Computed values

CsSrCl3 [Cm] was studied in rev-vdW-DF2 (remark: doubtful), where its formation enthalpy equals -2.51 eV per atom.